Computed values

[r2SCAN+rVV10] MgZnSe2 (space group Cm): elastic tensor component C44 = 26.4 GPa, elastic tensor component C55 = 23.5 GPa, elastic tensor component C66 = 15.9 GPa, elastic tensor component C15 = 3.0 GPa, elastic tensor component C25 = 7.4 GPa, elastic tensor component C35 = -9.7 GPa